First-principles data

amorphous-phase InGaZnO₄, H atom (neighbours Zn at 1.69 Å (which has 3 O), Zn at 1.77 Å (3 O); nearest O at 2.63 and 2.79 Å) at an O vacancy holding one H (charge 0; as H on metal; the missing O was bonded to 1 Ga and 3 Zn; nearest metals Zn at 1.7 Å, Zn at 1.9 Å, Ga at 2.1 Å, Zn at 2.2 Å and In at 3.4 Å) by HSE06 on r²SCAN geometries (remark: a learned potential made the glass; it may ionize in a larger cell; this form is never the stable one in HSE06) => s-orbital spin population in the atom's PAW sphere 0.059 electrons